Simulation summary

At the r2SCAN+rVV10 level, the (001) surface plane of TiMnO4 (P2/c) (9.7 Å slab) (remark: not the ground state) shows a surface energy of 1.71 J/m^2.